With r2SCAN, we obtain for FeCoPd4 (Cm) (remark: doubtful: it includes the strain energy of another functional's geometry) a ΔH_mix relative to FeCo5 (Cm) and FePd5 (Cm) of -1.766 meV/atom.